Task: estimate the DFT-LDA result for fluorite-type BaCl2 (ε_[001] = -0.75%, uniaxial).
Answer: calculated band gap Eg 5.28 eV